First-principles data

ordered In₀.₄Al₀.₆P₀.₄As₀.₆ [Cm], V(P)× (next to 2 Al and 2 In), 30-atom cell, from the pure elements; DFT (LDA) (remark: doubtful: it includes the strain energy of another functional's geometry); ΔE_f 3.28 eV
WP₂ [C2/m], Cuᵢ×, 36-atom cell, P-rich; DFT-PBEsol; ΔE_f 2.19 eV
Sr2MgAu4Si3 [P-4m2], neutral Au interstitial, 40-atom cell, from the pure elements; DFT-r2SCAN (remark: doubtful: it includes the strain energy of another functional's geometry); ΔE_f 1.84 eV
Rh2CuAl [P4/mmm], neutral Cu-on-Rh antisite, 32-atom cell, from the pure elements; PET-OMAD-S (machine-learned potential); ΔE_f 0.30 eV
Hf₄TaC₅ [R3̄m], Ta(Hf)× (site 1 of 2), 30-atom cell, from the pure elements; PET-MAD-S 1.6 (machine-learned potential); ΔE_f 0.51 eV
Sc₄GeO₈ [C2/m], V(O)× (next to 2 Ge and 1 Sc), 26-atom cell, from the pure elements; DFT-PBEsol; ΔE_f 4.37 eV
Ga3Al4BN8 [Cm], neutral Ga-on-Al antisite (site 2 of 3), 32-atom cell, from the pure elements; DFT-r2SCAN; ΔE_f 2.05 eV
W₂Si [I4/mcm], V(W)×, 24-atom cell, Si-rich; DFT-HSE06 (remark: doubtful: it includes the strain energy of another functional's geometry); ΔE_f 1.62 eV
ordered ZnS₀.₄Se₀.₂Te₀.₄ [I4̄m2], Seᵢ×, 30-atom cell, from the pure elements; DFT-PBEsol; ΔE_f 1.56 eV
Hf₄GeC₂S [P6̄m2], Cᵢ×, 32-atom cell, from the pure elements; rMS-RPBEl (remark: doubtful: it includes the strain energy of another functional's geometry); ΔE_f 1.11 eV
BaGeOsO6 [P312], neutral Cu interstitial, 27-atom cell, from the pure elements; DFT-PBEsol (remark: doubtful); ΔE_f 0.87 eV
MgSc₆HfO₁₂ [C2], Hf(Sc)× (site 2 of 4), 40-atom cell, from the pure elements; r2SCAN+D3(BJ)-ATM; ΔE_f 1.55 eV
Fe₂AlSi [Pm3̄m], V(Fe)×, 32-atom cell, from the pure elements; DFT-r2SCAN; ΔE_f 0.46 eV
Pd₆CuGa [P4/mmm], Cu(Pd)× (site 1 of 2), 32-atom cell, from the pure elements; DFT-HSE06 (remark: doubtful: it includes the strain energy of another functional's geometry); ΔE_f -0.10 eV
Rh₃Cu [I4/mmm], V(Cu)×, 32-atom cell, Cu-rich; MACE-MPA-0 (machine-learned potential); ΔE_f 1.45 eV
YZr₂Pd₉ [P4/mmm], V(Pd)× (site 2 of 4), 24-atom cell, from the pure elements; MS-PBEl; ΔE_f 2.30 eV